Calculated properties

r2SCAN meta-GGA gives tetragonal AlMgBO₄ (I4̄, tetragonal) a hole self-trapping energy of 1.10 eV, a depth of the self-trapped hole's level of 2.66 eV and a depth of the level of a hole self-trapped on O of 2.66 eV.
r2SCAN meta-GGA predicts that monoclinic KNaTiO₄ (Cc, monoclinic) has a hole self-trapping energy of 1.30 eV and a depth of the self-trapped hole's level of 2.73 eV.
r2SCAN meta-GGA gives orthorhombic Al₂YLaO₆ (Pmn2₁, orthorhombic) a hole self-trapping energy of 0.50 eV and a depth of the self-trapped hole's level of 1.46 eV.
r²SCAN+rVV10 predicts that Al16O23 (P1) has a hole self-trapping energy of 1.37 eV and a depth of the self-trapped hole's level of 2.70 eV.
r2SCAN meta-GGA gives double perovskite Ca₃TeO₆ a hole self-trapping energy of 0.74 eV and a depth of the self-trapped hole's level of 1.98 eV.
r²SCAN+rVV10 predicts that Cs2LiAlTe2Br2 (P2/c) has a hole self-trapping energy of 0.07 eV and a depth of the self-trapped hole's level of 0.63 eV.
r2SCAN meta-GGA gives rhombohedral Sc₂MgO₄ (R3m, rhombohedral) a hole self-trapping energy of 0.77 eV and a depth of the self-trapped hole's level of 2.08 eV.
r²SCAN+rVV10 gives double perovskite BiNaCs₂Cl₆ a hole self-trapping energy of 0.63 eV and a depth of the self-trapped hole's level of 1.46 eV.